Computed values

When WMoO₄ (#65) is calculated with Boltzmann equation in r2SCAN+U (remark: without scattering by spins), the ratio of the lattice thermal conductivity in r2SCAN+U at 300 K in the best direction to that in the worst is 2.58, the lattice thermal conductivity in r2SCAN+U at 300 K in the worst direction is 25.72 W/(m K) and the mean lattice thermal conductivity at 300 K by the Boltzmann equation in r2SCAN+U is 39.87 W/(m K). We ran r2SCAN on Ag₆(TeO₆)(O₂) (#148) and found that its density is 7.20 g/cm³, its energy above competing phases is 42 meV/atom and its cohesive energy is 3.19 eV/atom. We ran PBEsol on alpha-WB and found that its energy of formation is -0.4 eV per atom. In experiments on WB (I41/amd), the formation enthalpy is -17 kcal/mol (298 K). We ran Meep, on r2SCAN with the gap of HSE06 on Ac₅Ir₂O₁₂ (#12) and found that its wire-grid extinction ratio at 365 nm is 4.4 dB and its wire-grid transmittance at 365 nm is 82 %.